Calculated properties

With vdW-DF-C09, we obtain for CoPdNi<sub>2</sub>Ge<sub>2</sub>Si<sub>2</sub> in Pm (1 + 1 superlattice) (remark: doubtful: it includes the strain energy of another functional's geometry) an enthalpy of formation of -0.42 eV/atom.
Calculations on CoPtPdNi in Pmmm with GGA-PBE yield an enthalpy of formation of -0.02 eV/atom.
With PBEsol+D3, we obtain for a sheet of BiSbSe2Te (remark: doubtful: it includes the strain energy of another functional's geometry) an enthalpy of formation of -0.15 eV/atom.
With DFT-LDA, we obtain for a sheet of GeBiSbS4 (remark: doubtful: it includes the strain energy of another functional's geometry) an enthalpy of formation of -0.30 eV/atom.